Computed values

molybdenum carbide (Mo<sub>2</sub>C) (Pbcn); r²SCAN; ⟨q<sub>Bader</sub>⟩ (Mo) 0.77 e; ⟨q<sub>Bader</sub>⟩ (C) -1.54 e
Mo-doped polar orthorhombic (Pca2_1) HfO<sub>2</sub> with Mo on 6.25% of the cation sites and compensating vacancies on 3.12% of the cation sites, stress-free, one quasi-random Hf29Mo2O64 cell; r2SCAN+rVV10; mean atomic charge of Mo from Bader analysis 2.85 e; mean atomic charge of Hf from Bader analysis 2.73 e; mean atomic charge of O from Bader analysis -1.33 e